Simulation summary

Calculations on Sc2CBrCl [P3m1] with diffusion Monte Carlo on cohesion (with LDA's fixed nodes, against r²SCAN+rVV10) yield a diffusion Monte Carlo correction to the cohesive energy of -0.20 eV per atom.
Calculations on BaBe₂(BO₃)₂ [C2/m, No. 12] with diffusion Monte Carlo on cohesion (with LDA's fixed nodes, against r²SCAN) yield a diffusion Monte Carlo correction to the cohesive energy of -0.07 eV per atom.
Calculations on Ca₇Sb₃ON [Cmcm, No. 63] with diffusion Monte Carlo on cohesion (with LDA's fixed nodes, against r²SCAN+rVV10) yield a diffusion Monte Carlo correction to the cohesive energy of -0.37 eV per atom.
With diffusion Monte Carlo on cohesion (with LDA's fixed nodes, against r²SCAN+rVV10), we obtain for ScHS [P6̄m2, No. 187] a diffusion Monte Carlo correction to the cohesive energy of -0.24 eV per atom and a downward DMC correction to the cohesive energy of 0.24 eV per atom.